Rb2Sb2STe2Se (space group #1)
functional: r²SCAN
mean interatomic distance between tellurium and its 2 nearest neighbouring atoms: 2.969 Å

Ge2STe3 (space group #8)
functional: rVV10
mean interatomic distance between tellurium and its 2 nearest neighbouring atoms: 2.670 Å

Pd2RbCs3Te4 (space group #5)
functional: r²SCAN
mean interatomic distance between tellurium and its 2 nearest neighbouring atoms: 2.676 Å

Al2Te3 (space group #9)
functional: r²SCAN
mean interatomic distance between tellurium and its 2 nearest neighbouring atoms: 2.632 Å